Formula  Space group  Functional  Remark  Result
Hf  Imm2  DFT-r2SCAN  with most of the surface rearranged  area-averaged γ of the equilibrium crystal shape (ECS) 1.69 J/m^2; proportion of the equilibrium particle surface occupied by the dominant facet type 27 %; flatness of the minimum-surface-energy crystal shape 1.1; elongation of the equilibrium crystal habit 1.05; energy of formation of a 5 nm nanocrystal 0.432 eV per atom
ThRu2Si2  Fddd  DFT-r2SCAN  -  mean atomic volume 18.3 Å^3/atom